{"formula": "MoGeO2", "sg": "R-3m", "case": "(11-20) surface, 8.4 Å film", "xc": "vdW-DF2", "density of states within about 0.2 eV of the Fermi level [states/eV per atom]": 0.306}
{"formula": "Co₂Hf₃Si₃", "sg": "Cmcm", "xc": "PBEsol", "density of states within about 0.4 eV of the Fermi level [states/eV per atom]": 0.718}
{"formula": "La₆PSb₅", "sg": "C2/m", "xc": "HSE06", "density of states within about 0.4 eV of the Fermi level [states/eV per atom]": 0.097}
{"formula": "hexagonal H₃HoO₃", "case": "(0001) surface plane, 3.5 Å film", "xc": "mTASK", "electron affinity [eV]": 1.21}
{"formula": "LiO₇P₂Ti", "sg": "P2₁", "case": "arsenic atom occupying a phosphorus lattice site (site 2 of 2), 1 in 8", "xc": "B3LYP", "calculated gap between filled and empty levels [eV]": 2.181, "net spin moment of the cell [μB]": 2, "largest spin moment on one atom [μB]": 0.765}
{"formula": "Li₂O₃Zr", "sg": "Cmmm", "case": "(010) surface plane, 9.5 Å film", "xc": "LDA", "electron affinity [eV]": 2.58}
{"formula": "Pt₄SSe₅Te₂", "sg": "P1", "case": "neutral selenium-on-platinum antisite defect (site 4 of 4), 24-atom cell", "xc": "r2SCAN+rVV10", "mean outward shift of the defect site's first shell of neighbours [Å]": 0.152, "largest shift of a host atom [Å]": 0.170}
{"formula": "AlAs₃Ga₃Sb", "sg": "Amm2", "xc": "LDA", "remark": "doubtful: it includes the strain energy of another functional's geometry", "energy of formation [eV per atom]": -0.25}
{"formula": "Cd₅HgS₃SeTe₂", "sg": "Cm", "xc": "optPBE-vdW", "remark": "doubtful: the gap is so narrow that the bands may be inverted", "mean electron mass [electron masses]": 0.05}
{"formula": "TiGeO4", "sg": "P21212", "case": "neutral Ti-on-Ge antisite, 24-atom cell", "xc": "PBEsol", "calculated widest gap near the Fermi level [eV]": 2.225, "calculated gap between filled and empty levels [eV]": 2.225}
{"formula": "As₃Sc₈SeTe₃", "sg": "R3̄m", "case": "neutral hydrogen at an interstitial site, 30-atom cell", "xc": "r²SCAN", "density of states within about 0.4 eV of the Fermi level [states/eV per atom]": 0.535}
{"formula": "AuBa₆Pd₂Rh", "sg": "R3", "case": "neutral palladium interstitial, 30-atom cell, from the pure elements", "xc": "PET-OMAD-S (machine-learned potential)", "defect formation energy [eV]": -0.64}
{"formula": "Hf2Se3", "sg": "P21/m", "xc": "r²SCAN", "lattice constant a [Å]": 6.722, "lattice constant b [Å]": 3.765, "lattice constant c [Å]": 9.444}
{"formula": "Ir₂PtRu₃Sn₃Ti₃", "sg": "Imm2", "xc": "PBEsol", "bulk modulus [GPa]": 224}
{"formula": "PbSnSTe", "sg": "Cm", "case": "(010) surface, 8.6 Å film", "xc": "HISS", "remark": "doubtful: it includes the strain energy of another functional's geometry", "surface energy [J/m²]": 0.18}
{"formula": "Au₂Sn₂Sr", "sg": "P2₁/m", "xc": "rev-vdW-DF2", "remark": "doubtful: it includes the strain energy of another functional's geometry", "energy of formation [eV per atom]": -0.57}